First-principles data

We ran HSE06+D3 on H5NBr2 in Imm2 (at 6 GPa) and found that its mean atomic volume is 12.5 Å³ per atom.
When HfTaSe4 in P2/m is calculated with r2SCAN+D3(BJ), the mean atomic volume is 23.4 Å³ per atom.